Computed values

With optB88-vdW on rev-vdW-DF2 geometries, we obtain for an ordered monolayer of the phosphonic acid C12H24F3O3P (R-PO(OH)2 → RPO3H* + H*, R = 12,12,12-trifluorododecyl, H* on a surface anion) on α-Al2O3 (surface orientation (0001), no adsorbates) (packing density 2.56 molecules/nm², 1 per supercell) (remark: this kind of calculation missed its lab check; such changes were mostly too negative; protons moved, so the layer isn't quite the equation's product; includes a rearrangement of the surface) a work function shift relative to the uncoated surface, from the vacuum potential step in the absence of band bending of 0.35 eV.

Calculations on an ordered monolayer of the thiol C12H10S (R-SH → RS* + ½ H2, R = biphenyl-4-yl) on clean Cu(111) single-crystal surface (packing density 5.21 molecules/nm², 2 per supercell) with r²SCAN+rVV10 on rev-vdW-DF2 geometries (remark: this kind of calculation missed its lab check; without the metal adatoms that real thiolates bind; such changes were mostly too negative) yield a change in work function after coating (Δφ) of -1.67 eV.

Calculations on an ordered monolayer of the carboxylic acid C9H18O2 (R-COOH → RCOO* + H*, R = octyl, H* on a surface anion) on bare (101)-oriented anatase TiO2 substrate (packing density 5.17 molecules/nm², 2 per supercell) with r²SCAN+rVV10 on rev-vdW-DF2 geometries (remark: this kind of calculation missed its lab check; such changes were mostly too negative) yield a work function shift relative to the uncoated surface, from the vacuum potential step in the absence of band bending of -1.06 eV.

With BEEF-vdW on rev-vdW-DF2 geometries, we obtain for an ordered monolayer of the phosphonic acid C10H6F17O3P (R-PO(OH)2 → RPO3H* + ½ H2, R = 1H,1H,2H,2H-perfluorodecyl) on clean W(110) single-crystal surface (packing density 2.36 molecules/nm², 1 per supercell) (remark: this kind of calculation missed its lab check; such changes were mostly too negative) a change in work function after coating (Δφ) of -1.79 eV.

With r²SCAN+rVV10 on rev-vdW-DF2 geometries, we obtain for an ordered monolayer of the thiol C12H26S (R-SH → RS* + ½ H2, R = dodecyl) on bare TiN(100) (3.74 molecules per nm², 1 per cell) (remark: this kind of calculation missed its lab check; such changes were mostly too negative) a change in work function after coating (Δφ) of 1.06 eV.

With rev-vdW-DF2, we obtain for an ordered monolayer of the thiol C10H5F17S (R-SH → RS* + ½ H2, R = 1H,1H,2H,2H-perfluorodecyl) on clean Mo(110) single-crystal surface (packing density 2.38 molecules/nm², 1 per supercell) (remark: this kind of calculation missed its lab check; such changes were mostly too negative) a change in work function after coating (Δφ) of -0.01 eV.

With r²SCAN+rVV10 on rev-vdW-DF2 geometries, we obtain for an ordered monolayer of the thiol C6H5F9S (R-SH → RS* + ½ H2, R = 1H,1H,2H,2H-perfluorohexyl) on bare Ag(111) (2.32 molecules per nm², 1 per cell) (remark: this kind of calculation missed its lab check; without the metal adatoms that real thiolates bind; such changes were mostly too negative) a change in work function after coating (Δφ) of 0.29 eV.

With r²SCAN+rVV10 on rev-vdW-DF2 geometries, we obtain for an ordered monolayer of the silanetriol C11H26O3Si (O-H* + R-Si(OH)3 → O-Si(OH)2R* + H2O, R = undecyl) on β-Si3N4(0001) terminated with 6.0 OH nm⁻² and 6.0 NH nm⁻² (packing density 2 molecules/nm², 1 per supercell) (remark: this kind of calculation missed its lab check; such changes were mostly too negative; the silanes aren't cross-linked) a work function shift relative to the uncoated surface, from the vacuum potential step in the absence of band bending of -0.26 eV.

Calculations on an ordered monolayer of the thiol C10H5F17S (R-SH → RS* + ½ H2, R = 1H,1H,2H,2H-perfluorodecyl) on clean Ru(0001) single-crystal surface (packing density 2.65 molecules/nm², 1 per supercell) with optB88-vdW on rev-vdW-DF2 geometries (remark: this kind of calculation missed its lab check; such changes were mostly too negative; noisy by about 0.05 eV) yield a change in work function after coating (Δφ) of -0.99 eV.

With optB88-vdW on rev-vdW-DF2 geometries, we obtain for an ordered monolayer of the alkyne C10H18 (R-C≡CH → RCC* + ½ H2, R = octyl) on clean Co(0001) single-crystal surface (packing density 4.76 molecules/nm², 1 per supercell) (remark: this kind of calculation missed its lab check; such changes were mostly too negative; noisy by about 0.05 eV) a change in work function after coating (Δφ) of -1.31 eV.

Calculations on an ordered monolayer of the phosphonic acid C10H6F17O3P (R-PO(OH)2 → RPO3H* + H*, R = 1H,1H,2H,2H-perfluorodecyl, H* on a surface anion) on unmodified HfO2(-111) in the monoclinic phase (packing density 2.29 molecules/nm², 1 per supercell) with rev-vdW-DF2 (remark: this kind of calculation missed its lab check; such changes were mostly too negative; protons moved, so the layer isn't quite the equation's product) yield a work function shift relative to the uncoated surface, from the vacuum potential step in the absence of band bending of -0.02 eV.

Calculations on an ordered monolayer of the thiol C8H18S (R-SH → RS* + H*, R = octyl, H* on a surface anion) on bare Cu2O(111) (3.23 molecules per nm², 1 per cell) with optB88-vdW on rev-vdW-DF2 geometries (remark: this kind of calculation missed its lab check; such changes were mostly too negative; a non-stoichiometric surface may be more stable; includes a rearrangement of the surface) yield a work function shift relative to the uncoated surface, from the vacuum potential step in the absence of band bending of -1.30 eV.

Calculations on an ordered monolayer of the alkene C8H7F9 (Si-H* + R-CH=CH2 → Si-CH2CH2R*, R = 1H,1H,2H,2H-perfluorohexyl) on H-passivated Si(100)-2×1 surface with H–Si–Si–H dimers (packing density 2.26 molecules/nm², 2 per supercell) with BEEF-vdW on rev-vdW-DF2 geometries (remark: this kind of calculation missed its lab check; such changes were mostly too negative) yield a work function shift relative to the uncoated surface, from the vacuum potential step in the absence of band bending of 0.44 eV.

With rev-vdW-DF2, we obtain for an ordered monolayer of the aminosilane C8H21NSi (O-H* + R-SiMe2(NMe2) → O-SiMe2R* + HNMe2, R = butyl) on α-quartz SiO2(0001) with 9.7 geminal silanols per nm² (2.44 molecules per nm², 2 per cell) (remark: this kind of calculation missed its lab check; such changes were mostly too negative) a work function shift relative to the uncoated surface, from the vacuum potential step in the absence of band bending of -0.97 eV.

With BEEF-vdW on rev-vdW-DF2 geometries, we obtain for an ordered monolayer of the thiol C12H26S (R-SH → RS* + ½ H2, R = dodecyl) on clean Pt(111) single-crystal surface (packing density 4.28 molecules/nm², 2 per supercell) (remark: this kind of calculation missed its lab check; such changes were mostly too negative) a change in work function after coating (Δφ) of -2.04 eV.